At the HSE06 (partly with r²SCAN force constants) + T-matrix and Boltzmann transport level, Rh on Al's site in α-Al2O3 [R-3c] (neutral, 1e20 defects/cm³) (remark: the same calculation in r2SCAN missed its lab check) shows a mean phonon-defect scattering rate τ⁻¹ at 2 THz from the force-constant perturbation V_K alone of 0.19 ns⁻¹, a mean phonon-defect scattering rate τ⁻¹ at 3 THz from the force-constant perturbation V_K alone of 0.97 ns⁻¹, a mean phonon-defect scattering rate τ⁻¹ at 4 THz from the force-constant perturbation V_K alone of 3.0 ns⁻¹, a mean phonon-defect scattering rate τ⁻¹ at 6 THz from the force-constant perturbation V_K alone of 14 ns⁻¹, a mean phonon-defect scattering rate τ⁻¹ at 8 THz from the force-constant perturbation V_K alone of 30 ns⁻¹ and a mean phonon-defect scattering rate τ⁻¹ at 12 THz from the force-constant perturbation V_K alone of 72 ns⁻¹.
According to HSE06 (partly with r²SCAN force constants) + T-matrix and Boltzmann transport, B substituting for Zn in wurtzite zinc monoxide [P6<sub>3</sub>mc] (1E20 defects/cc, defect charge +1, free-carrier scattering off) (remark: the same calculation in r2SCAN missed its lab check on dopants that give free carriers; the defect's scattering is probably a little low; the longest shear waves are probably too slow) has a mean phonon-defect scattering rate τ⁻¹ at 0.5 THz from the force-constant perturbation V_K alone of 0.034 ns⁻¹ and a mean phonon-defect scattering rate τ⁻¹ at 1 THz from the force-constant perturbation V_K alone of 0.38 ns⁻¹.
At the HSE06 (partly with r²SCAN force constants) + T-matrix and Boltzmann transport level, the P(In) defect in bixbyite In2O3 (indium site of C2 point symmetry, charge q = +2, scattering from mobile carriers omitted, [defect] = 1 × 10²⁶ m⁻³) (remark: the same calculation in r2SCAN missed its lab check on dopants that give free carriers; the defect's scattering is probably a little low) shows a mean phonon-defect scattering rate τ⁻¹ at 0.5 THz from the force-constant perturbation V_K alone of 0.33 ns⁻¹, a mean phonon-defect scattering rate τ⁻¹ at 1 THz from the force-constant perturbation V_K alone of 5.8 ns⁻¹, a mean phonon-defect scattering rate τ⁻¹ at 1.5 THz from the force-constant perturbation V_K alone of 41 ns⁻¹, a mean phonon-defect scattering rate τ⁻¹ at 2 THz from the force-constant perturbation V_K alone of 180 ns⁻¹, a mean phonon-defect scattering rate τ⁻¹ at 3 THz from the force-constant perturbation V_K alone of 190 ns⁻¹ and a mean phonon-defect scattering rate τ⁻¹ at 4 THz from the force-constant perturbation V_K alone of 160 ns⁻¹.
According to r²SCAN + T-matrix and Boltzmann transport, the O(N) defect in wurtzite AlN [P63mc] (q = +1, defect density 1×10²⁰ cm⁻³, without phonon-carrier scattering) (remark: this method missed its lab check on dopants that give free carriers; the defect's scattering is probably a little low) has a mean phonon-defect scattering rate τ⁻¹ at 2 THz from the force-constant perturbation V_K alone of 0.024 ns⁻¹, a mean phonon-defect scattering rate τ⁻¹ at 3 THz from the force-constant perturbation V_K alone of 0.15 ns⁻¹, a mean phonon-defect scattering rate τ⁻¹ at 4 THz from the force-constant perturbation V_K alone of 0.51 ns⁻¹, a mean phonon-defect scattering rate τ⁻¹ at 6 THz from the force-constant perturbation V_K alone of 3.3 ns⁻¹, a mean phonon-defect scattering rate τ⁻¹ at 8 THz from the force-constant perturbation V_K alone of 26 ns⁻¹ and a mean phonon-defect scattering rate τ⁻¹ at 12 THz from the force-constant perturbation V_K alone of 24 ns⁻¹.
At the r²SCAN + T-matrix and Boltzmann transport level, Ga on Be's site in wurtzite BeO [P63mc] (charge +1, no free-carrier scattering, 1e20 defects/cm³) (remark: this method missed its lab check on dopants that give free carriers; the defect's scattering is probably a little low) shows a mean phonon-defect scattering rate τ⁻¹ at 3 THz from the force-constant perturbation V_K alone of 0.23 ns⁻¹, a mean phonon-defect scattering rate τ⁻¹ at 4 THz from the force-constant perturbation V_K alone of 0.83 ns⁻¹, a mean phonon-defect scattering rate τ⁻¹ at 6 THz from the force-constant perturbation V_K alone of 5.9 ns⁻¹, a mean phonon-defect scattering rate τ⁻¹ at 8 THz from the force-constant perturbation V_K alone of 33 ns⁻¹, a mean phonon-defect scattering rate τ⁻¹ at 12 THz from the force-constant perturbation V_K alone of 53 ns⁻¹ and a mean phonon-defect scattering rate τ⁻¹ at 16 THz from the force-constant perturbation V_K alone of 37 ns⁻¹.
According to PBEsol (partly with r²SCAN force constants) + T-matrix and Boltzmann transport, the Fe(i) defect in zinc blende GaAs (charge state +1, 3 unpaired electrons, free-carrier scattering neglected, defect concentration 1 × 10²⁰ cm⁻³) (remark: the same calculation in r2SCAN missed its lab check on dopants that give free carriers; the defect's scattering is probably a little low; leaves out scattering by the defect's spin or reorientation; rough, as an atom is too loosely held to be harmonic; sensitive to a small gap between the defect's levels) has a mean phonon-defect scattering rate τ⁻¹ at 0.5 THz from the force-constant perturbation V_K alone of 0.70 ns⁻¹, a mean phonon-defect scattering rate τ⁻¹ at 1 THz from the force-constant perturbation V_K alone of 140 ns⁻¹, a mean phonon-defect scattering rate τ⁻¹ at 1.5 THz from the force-constant perturbation V_K alone of 34 ns⁻¹, a mean phonon-defect scattering rate τ⁻¹ at 2 THz from the force-constant perturbation V_K alone of 51 ns⁻¹, a mean phonon-defect scattering rate τ⁻¹ at 3 THz from the force-constant perturbation V_K alone of 44 ns⁻¹ and a mean phonon-defect scattering rate τ⁻¹ at 4 THz from the force-constant perturbation V_K alone of 47 ns⁻¹.
According to r²SCAN + T-matrix and Boltzmann transport, interstitial P in BN [F-43m] (charge +1, no free-carrier scattering, 1e20 defects/cm³) (remark: this method missed its lab check on dopants that give free carriers; the defect's scattering is probably a little low) has a mean phonon-defect scattering rate τ⁻¹ at 3 THz from the force-constant perturbation V_K alone of 4.5 ns⁻¹, a mean phonon-defect scattering rate τ⁻¹ at 4 THz from the force-constant perturbation V_K alone of 23 ns⁻¹, a mean phonon-defect scattering rate τ⁻¹ at 6 THz from the force-constant perturbation V_K alone of 370 ns⁻¹, a mean phonon-defect scattering rate τ⁻¹ at 8 THz from the force-constant perturbation V_K alone of 150 ns⁻¹, a mean phonon-defect scattering rate τ⁻¹ at 12 THz from the force-constant perturbation V_K alone of 110 ns⁻¹ and a mean phonon-defect scattering rate τ⁻¹ at 16 THz from the force-constant perturbation V_K alone of 170 ns⁻¹.
At the PBEsol (partly with r²SCAN force constants) + T-matrix and Boltzmann transport level, the W(Ga) defect in GaInZnO4 [R3m] (ordered structure, +3 charge state, defect concentration 1×10²⁰ cm⁻³, electron-phonon scattering neglected) (remark: the same calculation in r2SCAN missed its lab check on dopants that give free carriers; the defect's scattering is probably a little low; the real, disordered material conducts heat much less well) shows a mean phonon-defect scattering rate τ⁻¹ at 0.5 THz from the force-constant perturbation V_K alone of 0.034 ns⁻¹, a mean phonon-defect scattering rate τ⁻¹ at 1 THz from the force-constant perturbation V_K alone of 0.45 ns⁻¹, a mean phonon-defect scattering rate τ⁻¹ at 1.5 THz from the force-constant perturbation V_K alone of 2.2 ns⁻¹, a mean phonon-defect scattering rate τ⁻¹ at 2 THz from the force-constant perturbation V_K alone of 10 ns⁻¹, a mean phonon-defect scattering rate τ⁻¹ at 3 THz from the force-constant perturbation V_K alone of 77 ns⁻¹ and a mean phonon-defect scattering rate τ⁻¹ at 4 THz from the force-constant perturbation V_K alone of 93 ns⁻¹.
According to r²SCAN + T-matrix and Boltzmann transport, the Al(B) defect in zinc blende BP (neutral point defects, number density 1·10²⁰ cm⁻³) (remark: this method missed its lab check) has a mean phonon-defect scattering rate τ⁻¹ at 1.5 THz from the force-constant perturbation V_K alone of 0.037 ns⁻¹, a mean phonon-defect scattering rate τ⁻¹ at 2 THz from the force-constant perturbation V_K alone of 0.12 ns⁻¹, a mean phonon-defect scattering rate τ⁻¹ at 3 THz from the force-constant perturbation V_K alone of 0.66 ns⁻¹, a mean phonon-defect scattering rate τ⁻¹ at 4 THz from the force-constant perturbation V_K alone of 2.5 ns⁻¹, a mean phonon-defect scattering rate τ⁻¹ at 6 THz from the force-constant perturbation V_K alone of 34 ns⁻¹ and a mean phonon-defect scattering rate τ⁻¹ at 8 THz from the force-constant perturbation V_K alone of 140 ns⁻¹.
According to HSE06 (partly with r²SCAN force constants) + T-matrix and Boltzmann transport, the Cu(i) defect in 4H-SiC [P63mc] (4H polytype, +1 charge state, defect concentration 1×10²⁰ cm⁻³, free-carrier scattering neglected) (remark: the same calculation in r2SCAN missed its lab check on dopants that give free carriers; the defect's scattering is probably a little low; from a small supercell, whose images affect the defect strongly) has a mean phonon-defect scattering rate τ⁻¹ at 2 THz from the force-constant perturbation V_K alone of 0.073 ns⁻¹, a mean phonon-defect scattering rate τ⁻¹ at 3 THz from the force-constant perturbation V_K alone of 0.41 ns⁻¹, a mean phonon-defect scattering rate τ⁻¹ at 4 THz from the force-constant perturbation V_K alone of 1.5 ns⁻¹, a mean phonon-defect scattering rate τ⁻¹ at 6 THz from the force-constant perturbation V_K alone of 11 ns⁻¹, a mean phonon-defect scattering rate τ⁻¹ at 8 THz from the force-constant perturbation V_K alone of 54 ns⁻¹ and a mean phonon-defect scattering rate τ⁻¹ at 12 THz from the force-constant perturbation V_K alone of 100 ns⁻¹.
According to HSE06 (partly with r²SCAN force constants) + T-matrix and Boltzmann transport, In on Si's site in diamond cubic Si [Fd-3m] (charge -1, no free-carrier scattering, 1e20 defects/cm³) (remark: the same calculation in r2SCAN missed its lab check on dopants that give free carriers) has a mean phonon-defect scattering rate τ⁻¹ at 1 THz from the force-constant perturbation V_K alone of 0.027 ns⁻¹, a mean phonon-defect scattering rate τ⁻¹ at 1.5 THz from the force-constant perturbation V_K alone of 0.14 ns⁻¹, a mean phonon-defect scattering rate τ⁻¹ at 2 THz from the force-constant perturbation V_K alone of 0.50 ns⁻¹, a mean phonon-defect scattering rate τ⁻¹ at 3 THz from the force-constant perturbation V_K alone of 7.7 ns⁻¹, a mean phonon-defect scattering rate τ⁻¹ at 4 THz from the force-constant perturbation V_K alone of 98 ns⁻¹ and a mean phonon-defect scattering rate τ⁻¹ at 6 THz from the force-constant perturbation V_K alone of 53 ns⁻¹.
At the HSE06 (partly with r²SCAN force constants) + T-matrix and Boltzmann transport level, the P(i) defect in MgO [Fm-3m] (q = +3, defect density 1×10²⁰ cm⁻³, without phonon-carrier scattering) (remark: the same calculation in r2SCAN missed its lab check on dopants that give free carriers; the defect's scattering is probably a little low) shows a mean phonon-defect scattering rate τ⁻¹ at 2 THz from the force-constant perturbation V_K alone of 20 ns⁻¹, a mean phonon-defect scattering rate τ⁻¹ at 3 THz from the force-constant perturbation V_K alone of 110 ns⁻¹, a mean phonon-defect scattering rate τ⁻¹ at 4 THz from the force-constant perturbation V_K alone of 240 ns⁻¹, a mean phonon-defect scattering rate τ⁻¹ at 6 THz from the force-constant perturbation V_K alone of 400 ns⁻¹, a mean phonon-defect scattering rate τ⁻¹ at 8 THz from the force-constant perturbation V_K alone of 330 ns⁻¹ and a mean phonon-defect scattering rate τ⁻¹ at 12 THz from the force-constant perturbation V_K alone of 340 ns⁻¹.
At the HSE06 (partly with r²SCAN force constants) + T-matrix and Boltzmann transport level, the W(Ga) defect in wurtzite GaN [P63mc] (q = +3, defect density 1×10²⁰ cm⁻³, without phonon-carrier scattering) (remark: the same calculation in r2SCAN missed its lab check on dopants that give free carriers; the defect's scattering is probably a little low; from a small supercell, whose images affect the defect strongly) shows a mean phonon-defect scattering rate τ⁻¹ at 1 THz from the force-constant perturbation V_K alone of 0.060 ns⁻¹, a mean phonon-defect scattering rate τ⁻¹ at 1.5 THz from the force-constant perturbation V_K alone of 0.32 ns⁻¹, a mean phonon-defect scattering rate τ⁻¹ at 2 THz from the force-constant perturbation V_K alone of 1.1 ns⁻¹, a mean phonon-defect scattering rate τ⁻¹ at 3 THz from the force-constant perturbation V_K alone of 6.6 ns⁻¹, a mean phonon-defect scattering rate τ⁻¹ at 4 THz from the force-constant perturbation V_K alone of 33 ns⁻¹ and a mean phonon-defect scattering rate τ⁻¹ at 6 THz from the force-constant perturbation V_K alone of 89 ns⁻¹.
At the r²SCAN + T-matrix and Boltzmann transport level, the Rh(Ge) defect in diamond-cubic Ge [Fd-3m] (q = -1, defect density 1×10²⁰ cm⁻³, without phonon-carrier scattering) (remark: this method missed its lab check on dopants that give free carriers; rough, as its electronic state depends on the k-points) shows a mean phonon-defect scattering rate τ⁻¹ at 0.5 THz from the force-constant perturbation V_K alone of 1.1 ns⁻¹, a mean phonon-defect scattering rate τ⁻¹ at 1 THz from the force-constant perturbation V_K alone of 270 ns⁻¹, a mean phonon-defect scattering rate τ⁻¹ at 1.5 THz from the force-constant perturbation V_K alone of 57 ns⁻¹, a mean phonon-defect scattering rate τ⁻¹ at 2 THz from the force-constant perturbation V_K alone of 49 ns⁻¹, a mean phonon-defect scattering rate τ⁻¹ at 3 THz from the force-constant perturbation V_K alone of 62 ns⁻¹ and a mean phonon-defect scattering rate τ⁻¹ at 4 THz from the force-constant perturbation V_K alone of 14 ns⁻¹.
According to HSE06 (partly with r²SCAN force constants) + T-matrix and Boltzmann transport, the Mg(i) defect in C [Fd-3m] (q = +2, defect density 1×10²⁰ cm⁻³, without phonon-carrier scattering) (remark: the same calculation in r2SCAN missed its lab check on dopants that give free carriers; from a small supercell, whose images affect the defect strongly) has a mean phonon-defect scattering rate τ⁻¹ at 4 THz from the force-constant perturbation V_K alone of 0.73 ns⁻¹, a mean phonon-defect scattering rate τ⁻¹ at 6 THz from the force-constant perturbation V_K alone of 4.2 ns⁻¹, a mean phonon-defect scattering rate τ⁻¹ at 8 THz from the force-constant perturbation V_K alone of 16 ns⁻¹, a mean phonon-defect scattering rate τ⁻¹ at 12 THz from the force-constant perturbation V_K alone of 96 ns⁻¹, a mean phonon-defect scattering rate τ⁻¹ at 16 THz from the force-constant perturbation V_K alone of 160 ns⁻¹ and a mean phonon-defect scattering rate τ⁻¹ at 24 THz from the force-constant perturbation V_K alone of 270 ns⁻¹.
According to HSE06 (partly with r²SCAN force constants) + T-matrix and Boltzmann transport, the Fe(Ga) defect in beta-Ga2O3 (octahedral Ga site, charge +2, 3 unpaired electrons, no free-carrier scattering, 1e20 defects/cm³) (remark: the same calculation in r2SCAN missed its lab check on dopants that give free carriers; the defect's scattering is probably a little low; leaves out scattering by the defect's spin or reorientation; the change in the bonds probably reaches beyond the atoms calculated) has a mean phonon-defect scattering rate τ⁻¹ at 1.5 THz from the force-constant perturbation V_K alone of 2.7 ns⁻¹, a mean phonon-defect scattering rate τ⁻¹ at 2 THz from the force-constant perturbation V_K alone of 10 ns⁻¹, a mean phonon-defect scattering rate τ⁻¹ at 3 THz from the force-constant perturbation V_K alone of 38 ns⁻¹, a mean phonon-defect scattering rate τ⁻¹ at 4 THz from the force-constant perturbation V_K alone of 63 ns⁻¹ and a mean phonon-defect scattering rate τ⁻¹ at 6 THz from the force-constant perturbation V_K alone of 76 ns⁻¹.
At the HSE06 (partly with r²SCAN force constants) + T-matrix and Boltzmann transport level, the B(In) defect in zinc blende InP [F-43m] (neutral point defects, number density 1·10²⁰ cm⁻³) (remark: the same calculation in r2SCAN missed its lab check) shows a mean phonon-defect scattering rate τ⁻¹ at 0.5 THz from the force-constant perturbation V_K alone of 0.034 ns⁻¹, a mean phonon-defect scattering rate τ⁻¹ at 1 THz from the force-constant perturbation V_K alone of 0.77 ns⁻¹, a mean phonon-defect scattering rate τ⁻¹ at 1.5 THz from the force-constant perturbation V_K alone of 7.7 ns⁻¹, a mean phonon-defect scattering rate τ⁻¹ at 2 THz from the force-constant perturbation V_K alone of 35 ns⁻¹ and a mean phonon-defect scattering rate τ⁻¹ at 3 THz from the force-constant perturbation V_K alone of 65 ns⁻¹.
According to PBEsol (partly with r²SCAN force constants) + T-matrix and Boltzmann transport, P on Si's site in beta-Si3N4 [P63/m] (charge -1, P relaxed off the site, like an interstitial beside a vacancy, no free-carrier scattering, 1e20 defects/cm³) (remark: the same calculation in r2SCAN missed its lab check on dopants that give free carriers; the defect's scattering is probably a little low; this method makes the pure crystal's conductivity far too high) has a mean phonon-defect scattering rate τ⁻¹ at 2 THz from the force-constant perturbation V_K alone of 0.78 ns⁻¹, a mean phonon-defect scattering rate τ⁻¹ at 3 THz from the force-constant perturbation V_K alone of 7.5 ns⁻¹, a mean phonon-defect scattering rate τ⁻¹ at 4 THz from the force-constant perturbation V_K alone of 10 ns⁻¹, a mean phonon-defect scattering rate τ⁻¹ at 6 THz from the force-constant perturbation V_K alone of 120 ns⁻¹, a mean phonon-defect scattering rate τ⁻¹ at 8 THz from the force-constant perturbation V_K alone of 130 ns⁻¹ and a mean phonon-defect scattering rate τ⁻¹ at 12 THz from the force-constant perturbation V_K alone of 120 ns⁻¹.
According to HSE06 (partly with r²SCAN force constants) + T-matrix and Boltzmann transport, the F(Sb) defect in zinc blende GaSb [F-43m] (charge state 0, off-center F resembling a vacancy-interstitial pair, defect density 1e20 cm⁻³) (remark: the same calculation in r2SCAN missed its lab check; from a small supercell, whose images affect the defect strongly) has a mean phonon-defect scattering rate τ⁻¹ at 0.5 THz from the force-constant perturbation V_K alone of 0.31 ns⁻¹, a mean phonon-defect scattering rate τ⁻¹ at 1 THz from the force-constant perturbation V_K alone of 10 ns⁻¹, a mean phonon-defect scattering rate τ⁻¹ at 1.5 THz from the force-constant perturbation V_K alone of 89 ns⁻¹, a mean phonon-defect scattering rate τ⁻¹ at 2 THz from the force-constant perturbation V_K alone of 86 ns⁻¹ and a mean phonon-defect scattering rate τ⁻¹ at 3 THz from the force-constant perturbation V_K alone of 180 ns⁻¹.
According to PBEsol (partly with r²SCAN force constants) + T-matrix and Boltzmann transport, Hf on In's site in zinc-blende InAs [F-43m] (charge +1, no free-carrier scattering, 1e20 defects/cm³) (remark: the same calculation in r2SCAN missed its lab check on dopants that give free carriers; the defect's scattering is probably a little low; the host's gap nearly or wholly closes in this functional) has a mean phonon-defect scattering rate τ⁻¹ at 0.5 THz from the force-constant perturbation V_K alone of 0.21 ns⁻¹, a mean phonon-defect scattering rate τ⁻¹ at 1 THz from the force-constant perturbation V_K alone of 9.9 ns⁻¹, a mean phonon-defect scattering rate τ⁻¹ at 1.5 THz from the force-constant perturbation V_K alone of 49 ns⁻¹ and a mean phonon-defect scattering rate τ⁻¹ at 2 THz from the force-constant perturbation V_K alone of 35 ns⁻¹.